DFT results

crystal, space group, case, theory, remark, top zone-centre optical mode [cm⁻¹]
InAlAsSb, "Pmm2, no. 25", +2.4% biaxial strain in the (001) plane, GGA-PBE, without LO-TO splitting, 304